The (0001) surface plane of hcp Ni (space group P6_3/mmc, hexagonal) (6.1-Å-thick slab) was studied in PET-OMat-S (machine-learned potential), where its surface energy equals 1.97 J/m2. Measurements on Ni (Fm-3m) find a mean surface energy of 1.9 J/m² (solid-vapour, near melting point).
Within DFT (LDA), the (11-20) surface plane of Li5NaP2 (space group P3m1, trigonal) (10.8-Å-thick slab) (remark: doubtful: it includes the strain energy of another functional's geometry) is found to have a surface energy of 0.75 J/m2.
Within DFT (LDA), the (111) surface plane of AlSc3 (space group Pm-3m, cubic) (12.6-Å-thick slab) (remark: doubtful: it includes the strain energy of another functional's geometry) is found to have a surface energy of 1.47 J/m2.
The (110) surface plane of Co2CrSi (space group Fm-3m, cubic) (7.9-Å-thick slab) was studied in optB88-vdW (remark: doubtful: it includes the strain energy of another functional's geometry), where its surface energy equals 2.34 J/m2.
The (11-20) surface plane of LiNbO3-type TaLiO3 (7.7-Å-thick slab) was studied in vdW-DF-C09 (remark: doubtful: it includes the strain energy of another functional's geometry), where its surface energy equals 1.70 J/m2.
Within DFT (LDA), the (111) surface of PdCd3 (space group Pm-3m) (9.6 Å film) (remark: doubtful: it includes the strain energy of another functional's geometry) is found to have a surface energy of 0.93 J/m2.
The (11-20) surface plane of InYTeSe (space group R3m, rhombohedral) (8.4-Å-thick slab) was studied in PET-OMat-S (machine-learned potential), where its surface energy equals 0.42 J/m2.
The (11-20) surface plane of AgNi (space group P-6m2, hexagonal) (8.1-Å-thick slab) was studied in EAM (force field), where its surface energy equals 1.16 J/m2.
Within SevenNet-0 (machine-learned potential), the (110) surface plane of zircon-type ZrSiO4 (7.1-Å-thick slab) is found to have a surface energy of 1.13 J/m2.
The (100) surface plane of CuNiCo (space group Imm2, orthorhombic) (3.7-Å-thick slab) was studied in EAM (force field), where its surface energy equals 2.05 J/m2.
The (001) surface plane of MnP-type NiGe (8.6-Å-thick slab) was studied in DFT-PBE (remark: doubtful: it includes the strain energy of another functional's geometry), where its surface energy equals 1.40 J/m2.
The (0001) surface plane of hexagonal Gd2O3 (space group P-3m1, trigonal) (11.7-Å-thick slab) was studied in SevenNet-0 (machine-learned potential), where its surface energy equals 0.79 J/m2.
Within DFT-PBE, the (11-20) surface plane of Cd2SSe (space group R3m, rhombohedral) (6.4-Å-thick slab) is found to have a surface energy of 0.33 J/m2.
The (111) surface plane of Ag3Ti (space group Pm-3m, cubic) (9.4-Å-thick slab) was studied in DFT-PBEsol, where its surface energy equals 1.07 J/m2.
The (111) surface plane of fluorite-type CuAl2 (6.6-Å-thick slab) was studied in DFT-r2SCAN, where its surface energy equals 1.39 J/m2.
The (10-10) surface plane of CuAl (space group R-3m, rhombohedral) (4.0-Å-thick slab) was studied in PET-MAD-S 1.6 (machine-learned potential), where its surface energy equals 1.30 J/m2.